Formula & Case & Method & Remark & Formation energy [eV] \\
\hline
SnW$_2$TaS$_8$ & neutral V$_{S}$ center (next to 1 Ta and 2 W) in a sheet, 36-atom cell, from the pure elements & DFT (LDA) & doubtful: it includes the strain energy of another functional's geometry & 3.4 \\